Q: What does HSE give for the Zr_La defect (3-fold site) in Pt2La7Te2 (space group Imm2) (on 1 of 21 sublattice sites)?
A: The substitution energy is 1.65 eV.

Task: estimate the PET-MAD-S 1.6 (machine-learned potential) result for Te substituting for P in In5P2As3 (space group C2) (1 in 6).
Answer: substitution energy -0.20 eV

Q: What does r²SCAN+rVV10 give for the Ge_Ga defect in GaIrCa2O6 (space group C2/m) (on 1 of 4 sublattice sites)?
A: The substitution energy is 0.21 eV.

Task: estimate the r²SCAN result for the Ti_Ta defect in Ni2TaMg (space group P4/mmm) (on 1 of 8 sublattice sites).
Answer: substitution energy -0.61 eV

Task: estimate the AM05 result for the Ga_Si defect (site 4 of 8) in SnGeSi4 (space group Pm) (on 1 of 16 sublattice sites) (remark: doubtful: it includes the strain energy of another functional's geometry).
Answer: substitution energy -0.16 eV

Task: estimate the MACE-MPA-0 (machine-learned potential) result for the Hf_Zr defect in ferroelectric orthorhombic ZrO2 (on 1 of 8 sublattice sites).
Answer: substitution energy -0.59 eV

Task: estimate the optB88-vdW result for the Ag_Pt defect in In4CuPt2 (space group R-3m) (on 1 of 8 sublattice sites) (remark: doubtful: it includes the strain energy of another functional's geometry).
Answer: substitution energy 1.24 eV

Q: What does GGA-PBEsol give for the Mg_Ca defect (15-fold site) in Ni12Ca2P7 (space group P-6) (on 1 of 4 sublattice sites)?
A: The substitution energy is 1.38 eV.

Q: What does GGA-PBEsol give for the Pd_Ir defect (13-fold site) in Ir3Si (space group I4/mcm) (on 1 of 24 sublattice sites)?
A: The substitution energy is 0.29 eV.

Q: What does GGA-PBEsol give for the Al_Mg defect in Zn4YMg (space group P6/mmm) (on 1 of 6 sublattice sites)?
A: The substitution energy is 0.14 eV.

Task: estimate the PET-OMAD-S (machine-learned potential) result for Pb substituting for Mg in Ca2MgPt4Al3 (space group P-4m2) (1 in 4).
Answer: substitution energy 1.23 eV

Q: What does PET-MAD-S 1.6 (machine-learned potential) give for the Bi_Te defect (next to 5 Pb and 1 Sn) in SnPb6Te7 (space group R-3) (on 1 of 14 sublattice sites)?
A: The substitution energy is 1.19 eV.

Task: estimate the GGA-PBEsol result for Pd substituting for Au in B11 TiAu (space group P4/nmm) (1 in 16).
Answer: substitution energy -0.19 eV

Q: What does r²SCAN give for the Sr_Mg defect in Mg2GeO4 (space group Fd-3m) (on 1 of 8 sublattice sites) (remark: doubtful)?
A: The substitution energy is 2.23 eV.

Q: What does r²SCAN give for the Si_Ge defect in CdRb2Ge (space group Cmcm) (on 1 of 8 sublattice sites)?
A: The substitution energy is 0.50 eV.

Task: estimate the HSE result for the Ba_La defect in Th3P4-type La3Se4 (on 1 of 12 sublattice sites).
Answer: substitution energy -0.27 eV

Task: estimate the LDA result for the S_P defect (site 2 of 2) in In8N3P2As3 (space group Pm) (on 1 of 4 sublattice sites) (remark: doubtful: it includes the strain energy of another functional's geometry).
Answer: substitution energy -1.33 eV

Task: estimate the HSE result for Ge substituting for Si (site 2 of 4) in WSi4C5 (space group P3m1) (1 in 16) (remark: doubtful: it includes the strain energy of another functional's geometry).
Answer: substitution energy 1.40 eV

Q: What does WC give for the Cl_O defect (4-fold site) in VCuMgO4 (space group Cmcm) (on 1 of 16 sublattice sites) (remark: doubtful: it includes the strain energy of another functional's geometry)?
A: The substitution energy is 2.90 eV.

Task: estimate the r²SCAN result for the Y_Hf defect in AlHf4P (space group P4/mcc) (on 1 of 16 sublattice sites).
Answer: substitution energy 0.85 eV

Q: What does GGA-PBEsol give for the Cu_Ge defect in Al4CoSc2Ge2 (space group I4/mmm) (on 1 of 8 sublattice sites)?
A: The substitution energy is 1.15 eV.

Q: What does r²SCAN give for Ta substituting for Hf in Hf2CrB6 (space group P-31m) (1 in 6)?
A: The substitution energy is 0.58 eV.

Q: What does r²SCAN+SOC give for the Cd_Ga defect (site 1 of 3) in AlGa3P2Sb2 (space group R3m) (on 1 of 12 sublattice sites) (remark: doubtful: it includes the strain energy of another functional's geometry)?
A: The substitution energy is 0.34 eV.

Q: What does LDA give for the Si_Al defect (next to 2 Al) in Al3CuY3 (space group P-1) (on 1 of 12 sublattice sites) (remark: doubtful: it includes the strain energy of another functional's geometry)?
A: The substitution energy is -1.21 eV.

Q: What does r²SCAN give for the Zn_Bi defect in BiYO3 (space group C2/c) (on 1 of 8 sublattice sites)?
A: The substitution energy is 1.62 eV.

Q: What does HSE give for the Mn_Cu defect in Cu4CsS3 (space group P4/mmm) (on 1 of 16 sublattice sites) (remark: doubtful)?
A: The substitution energy is -1.86 eV.

Task: estimate the GGA-PBEsol result for the B_Si defect (site 4 of 4) in PtSi4P4 (space group P1) (on 1 of 16 sublattice sites).
Answer: substitution energy 0.49 eV

Q: What does PET-OMat-S+D3(BJ) (machine-learned potential) give for the Cr_Cd defect in zinc-blende CdS (on 1 of 16 sublattice sites)?
A: The substitution energy is 0.96 eV.

Task: estimate the GGA-PBEsol result for B substituting for C (site 1 of 4) in Ge11SiC4 (space group Pm) (1 in 8) (remark: doubtful).
Answer: substitution energy -1.25 eV

Q: What does PET-OMat-S (machine-learned potential) give for the Sn_Sb defect (next to 1 Ga and 3 In) in Ga2InAsSb2 (space group P3m1) (on 1 of 8 sublattice sites)?
A: The substitution energy is 0.51 eV.

Q: What does BEEF-vdW give for Hf substituting for Nb in C14 NbCo2 (space group P63/mmc) (1 in 12) (remark: doubtful: it includes the strain energy of another functional's geometry)?
A: The substitution energy is -0.66 eV.

Q: What does MS-B86bl give for the Pb_Sn defect in Sn2Li2Se3 (space group P-1) (on 1 of 10 sublattice sites) (remark: doubtful: it includes the strain energy of another functional's geometry)?
A: The substitution energy is -0.23 eV.